First-principles data

polar orthorhombic (Pca21) ZrO2, (111) film, biaxial in-plane strain of 0% by r2SCAN+rVV10 → Z*(Zr), mean 5.38 e, Z*(O), mean -2.69 e
polar orthorhombic (Pca21) ZrO2 with N on 3.12% of the anion sites and compensating vacancies on 1.56% of the O sites, (001) film at +2% biaxial strain, Zr32O61N2 cell by r2SCAN+rVV10 → Z*(Zr), mean 5.32 e, Z*(O), mean -2.69 e, Z*(N), mean -3.17 e
polar orthorhombic (Pca21) HfO2 with Zr on 25% of the cation sites, stress-free, Hf24Zr8O64 SQS supercell, one configuration by r2SCAN+rVV10 → Z*(Zr), mean 5.31 e, Z*(Hf), mean 5.23 e, Z*(O), mean -2.62 e